{"compound": "ZrO2", "space_group": "Pca21", "system": "arsenic atom occupying an oxygen lattice site, at the 4a Wyckoff position, nearest neighbours 3 Zr + 1 O, d_avg = 2.23 Å, Δμi = 0 for all exchanged species, referenced to the pure elements", "method": "DFT-HSE06", "remark": "an unsure finite-size correction; not checked against measurements", "defect formation energy ΔHD,q (q = +5, EF = EV) [eV]": -4.59}
{"compound": "unsupported (011) nanosheet comprising 12 cationic layers of m-HfO2 (P21/c)", "system": "pristine surface", "method": "one-shot HSE06 on r2SCAN+rVV10 orbitals and geometries", "remark": "not checked against measurements; the k-mesh can miss a band edge", "electron affinity from the bulk CBM, averaged over both surfaces [eV]": 1.34}
{"compound": "appearance of O⁺ from gaseous CrOBr under electron impact (co-products: CrBr + 2 e⁻)", "method": "CCSD(T)//ωB97X-D3(BJ)", "remark": "not checked against measurements; a large triples correction", "thermochemical threshold Eth(0 K) [eV]": 18.64}
{"compound": "hydrolysis of the Si–N bond in the SiCN cluster model Si(OH)3-NHSi(CH3)3 by H2O in aqueous solution", "system": "associative pathway in pure water, 3 extra explicit H2O", "method": "ωB97M-V/SMD//B3LYP-D4", "remark": "this method missed its lab check; ωB97M-V's Si-N barriers are far below those from measured etch rates", "in vacuo electronic energy contribution to the free energy of activation at 25 °C [kJ/mol]": 12.9, "continuum solvation contribution to ΔG‡ at 25 °C [kJ/mol]": 8.0, "ΔZPE term of the free-energy barrier ΔG‡ at 25 °C [kJ/mol]": 10.4, "finite-temperature enthalpy correction to the Gibbs free energy barrier (without ZPVE) at 25 °C [kJ/mol]": -5.4, "entropic component of the activation free energy (−TΔS, 25 °C) [kJ/mol]": 56.3}
{"compound": "cubic BAs", "system": "interstitial tantalum atom, N_defect = 1e20 cm^-3, charge state +1, free-carrier scattering omitted", "method": "PBEsol (partly with r2SCAN force constants) + T-matrix and Boltzmann transport", "remark": "the same calculation in r2SCAN missed its lab check on dopants that give free carriers; from a small supercell, whose images affect the defect strongly", "mean inverse phonon lifetime at 1.5 THz from defect-induced force-constant changes alone [ns⁻¹]": 4.8, "mean inverse phonon lifetime at 2 THz from defect-induced force-constant changes alone [ns⁻¹]": 23, "mean inverse phonon lifetime at 3 THz from defect-induced force-constant changes alone [ns⁻¹]": 120, "mean inverse phonon lifetime at 4 THz from defect-induced force-constant changes alone [ns⁻¹]": 180, "mean inverse phonon lifetime at 6 THz from defect-induced force-constant changes alone [ns⁻¹]": 140, "mean inverse phonon lifetime at 8 THz from defect-induced force-constant changes alone [ns⁻¹]": 96}
{"compound": "CF4 adsorbed on Rh(111)", "method": "detailed balance with unit sticking on rev-vdW-DF2", "remark": "this method missed its lab check on binding energies", "log10 k_des (s⁻¹) at 200 °C": 13.4, "log10 k_des (s⁻¹) at 300 °C": 13.5, "log10 k_des (s⁻¹) at 400 °C": 13.5}
{"compound": "silyl-transfer reaction Nb(CH3)3Cl2 + SiH4 → Nb(SiH3)(CH3)3Cl + HCl in the gas phase", "method": "transition-state theory with Eckart tunneling on ωB97M-V//ωB97X-D3(BJ)", "remark": "not checked against measurements", "log10 k_HPL at 100 °C (k in cm³/molecule/s)": -37.5, "log10 k_HPL at 200 °C (k in cm³/molecule/s)": -32.2, "log10 k_HPL at 300 °C (k in cm³/molecule/s)": -28.7, "log10 k_HPL at 400 °C (k in cm³/molecule/s)": -26.2}
{"compound": "isolated slab with 6 metal-atom layers built from bulk ferroelectric Pca21 Hf0.5Zr0.5O2 in the (001) orientation", "system": "polar axis c, Hf and Zr in alternate planes, with 1 × (O replaced by N on the positive face and O replaced by F on the negative face) per 26 Å² cell", "method": "PBEsol on r2SCAN+rVV10 geometries", "remark": "not checked against measurements", "surface energy σ (mean of both faces, relative to the crystal and free HF and NH3 and H2O at 0 K) [J m-2]": 2.12, "energy relative to the bulk monoclinic (P21/c) phase and free HF and NH3 and H2O at 0 K [meV per cation]": 637.5, "relative energy of the parent bulk polymorph, referenced to bulk monoclinic P21/c [meV per cation]": 55.8, "electron potential energy in vacuum outside the positive polar surface minus that outside the negative one [eV]": 0.36}
{"compound": "amorphous InGaZnO4", "system": "16 O atoms (those within 4 Å of the defect) at an O vacancy holding one H (charge +1; as H on metal; the missing O was bonded to 1 In, 1 Ga and 2 Zn; nearest metals Ga at 2.0 Å, Zn at 2.2 Å, Zn at 2.4 Å, In at 3.0 Å and Ga at 3.1 Å)", "method": "DFT-r2SCAN", "remark": "not checked against measurements; a learned potential made the glass; without the cell's charged background, about 0.2 eV higher per unit of positive charge", "mean initial-state O 1s core-level shift (CLS) in binding energy vs. the same atoms without the defect [eV]": 0.12}
{"compound": "the second transition state in the aqueous cleavage of the Si-O bond of Si(SiH3)3-OH (a cluster model of silicon) by HF2⁻", "system": "3 further explicit waters, etchant at 1 mol/L, associative path; at this point: Si-O breaks and H transfer", "method": "B3LYP-D4/C-PCM", "Si–O_LG distance (LG: leaving group) [Å]": 2.008, "imaginary frequency magnitude [cm⁻¹]": 79}
{"compound": "H-Si(111) surface with each top Si atom singly terminated", "system": "etch step (*Si)GeHCl2 → *SiH + GeCl2(g) (GeCl2 leaving), cell area 1.15 nm²", "method": "HSE06-D3(BJ)//r2SCAN+rVV10 with a CCSD(T) cluster correction", "remark": "r2SCAN+rVV10 missed its lab check on barriers", "Ea [eV]": 1.73, "reverse activation barrier with respect to the adsorbed final state [eV]": 1.12}
{"compound": "Cu2O(100) with 5.6 bridging OH per nm² (a model of copper's native oxide)", "system": "reaction Ru(tmm)(CO)3 → Ru(tmm)(CO)2* + CO (Ru(tmm)(CO)3 = tricarbonyl(trimethylenemethane)ruthenium) at a full inhibitor layer of aniline (bound by aniline + OH* → C6H6N* + H2O; 4.2 per nm²), less one molecule per cell,, 1.43 nm² cell", "method": "HSE06-D3(BJ)//r2SCAN+rVV10", "remark": "not checked against measurements; from a constrained structure, not a true saddle", "energy of the transition state with respect to the separated reactants [eV]": 1.70, "activation energy from the adsorbed state [eV]": 2.38, "change in transition-state energy on inhibition, inhibited minus uninhibited, most favourable site on each surface [eV]": 0.68}
{"compound": "interstitial C defect in the near-interface region of a SiO2/4H-SiC(1-100) stack", "system": "0.9 Å into the 4H-SiC from interface 1, bonded to 3 C at charge +2, bonded to 3 C + 1 Si at charge -4", "method": "HISS", "remark": "one site in one model; includes a wider rearrangement of the stack; the defect moves or rebonds away from this site; not converged with the cell's size; an unsure charge correction; the same calculation in HSE06 missed its lab check", "effective correlation energy U_eff at charge state -1 [eV]": -1.38, "effective correlation energy U_eff at charge state -2 [eV]": 1.15, "effective correlation energy U_eff at charge state -3 [eV]": 0.54}
{"compound": "the gas-phase reaction SiF3(NiPr2) → SiF3 + NiPr2", "method": "r2SCAN-D4//PBE0-D3(BJ)", "remark": "not checked against measurements", "bond-breaking enthalpy at 298 K [kJ/mol]": 403.1}
{"compound": "the reaction SiI2* → SiI* + I* on Si-terminated C54-TiSi2(111)", "method": "harmonic transition-state theory on rev-vdW-DF2", "remark": "this method missed its lab check on barriers", "lg(k_fwd/s⁻¹) at 200 °C": 8.3, "lg(k_fwd/s⁻¹) at 300 °C": 9.1, "lg(k_fwd/s⁻¹) at 400 °C": 9.6, "log10(k_rev/s⁻¹) at 300 °C, per site at unit coverages": 7.8, "reactive sticking coefficient at 300 °C (log10)": 0.0}
{"compound": "(101) surface of α-cristobalite SiO2 with 4.9 Q³ silanols/nm²", "system": "band of the Si-O stretch of OH bonded to Si (mixed with the bend of OH bonded to Si; motion of the slab's own bonds; 3 modes per cell) at the reacting site before the step Hf-O-H* + HfCl4 → Hf-O-HfCl3* + HCl (earlier: HfCl4 binds at O-H and loses Cl as HCl, then H2O replaces the grafted group's Cl with OH, releasing HCl (three times)), 1.6 nm² surface cell", "method": "DFT-PBEsol", "average length of the stretching bonds [Å]": 1.628}
{"compound": "gaseous NbCl4", "method": "PBE0-D3(BJ)", "total dipole moment [D]": 0.00, "highest occupied molecular orbital (HOMO) energy [eV]": -6.36, "calculated E_LUMO − E_HOMO [eV]": 2.58, "ZPE [kJ/mol]": 13.0, "absolute entropy at 298 K (standard state) [J/(mol K)]": 378, "harmonic wavenumber of the strongest infrared band [cm⁻¹]": 442}
{"compound": "otherwise clean Ge(001) 2×1 surface with one substitutional As atom dimerised with the first atom", "system": "reaction Cl* + H* → HCl(g) (recombinative desorption) at neighbouring atoms of two dimers in one row (Ge-Cl and Ge-H), 2.56 nm² supercell", "method": "rev-vdW-DF2//r2SCAN+rVV10", "remark": "not checked against measurements", "E_rxn to fully separated products [eV]": 1.67}
{"compound": "Mo(HI)NI2(ads) on β-Mo2N(001) (Mo/N-term.)", "method": "RPBE//rev-vdW-DF2", "remark": "the same calculation in rev-vdW-DF2 missed its lab check; some starts fell apart, so it may be short-lived", "energy of formation from Mo(s), HI(g), NH3(g) and H2(g) [eV]": -1.82}
{"compound": "third intermediate in the aqueous cleavage of the Al-O bond of Al(OH)2(H2O)-OSi(OH)3 (a cluster model of a silicate of Al) by HF2⁻", "system": "3 further explicit waters, etchant at 1 mol/L, a path on which the metal first binds the new group; at this point: with the bond whole and a new group other than water on the metal", "method": "ωB97M-V/SMD//B3LYP-D4", "Wiberg bond order (WBO) of the aluminum–oxygen bond to the leaving group": 0.26, "central Al atomic charge (IAO) [e]": 1.53, "IAO charge q(O) of the leaving atom [e]": -0.87}
{"compound": "proton dissociation step [Fe(C6H5N3)(H2O)5]^2+ <=> [Fe(C6H4N3)(H2O)5]^+ + H^+ in water", "system": "ligand, in any protonation state: benzotriazole", "method": "ωB97M-V/SMD//B3LYP-D4 with 12 explicit outer waters", "remark": "this method missed its lab check; the method's mean absolute error on like measurements is 1.6 log units", "acidity constant pK_a at 25 °C": 5.1, "standard reaction Gibbs energy at 25 °C [kJ/mol]": 29.3}
{"compound": "breakdown of Mo(CO)3 already adsorbed on molybdenum (110) into Mo(CO)2* and CO*", "method": "r2SCAN+rVV10//rev-vdW-DF2", "remark": "this method puts whole depositions too far uphill", "reaction energy for separately adsorbed reactants and products [eV]": 0.37}
{"compound": "BaTiO3", "space_group": "P4mm", "system": "tetragonal perovskite structure, in tension along [001], other stresses relaxed", "method": "RPBE", "remark": "in r2SCAN the structure is unstable, or nearly so, even before it's strained", "true stress at 6.2% elongation [GPa]": 0.60, "true stress at 6.9% elongation [GPa]": 0.64, "true stress at 7.5% elongation [GPa]": 0.68, "true stress at 8.1% elongation [GPa]": 0.73, "true stress at 8.8% elongation [GPa]": 0.79, "true stress at 9.4% elongation [GPa]": 0.85}
{"compound": "interstitial H near the interface of Al2O3 on As-terminated In0.5Ga0.5As(001)", "system": "depth 1.3 Å in In0.5Ga0.5As from interface 2, bottom In0.5Ga0.5As(001) face (As-terminated) in contact with Al2O3, As coordination 1 at charge +1 and 1 at charge -1", "method": "DFT-HSE06", "remark": "one site in one model; shallow levels aren't counted", "charge state with the lowest formation energy at every Fermi level in the In0.5Ga0.5As gap [e]": 1}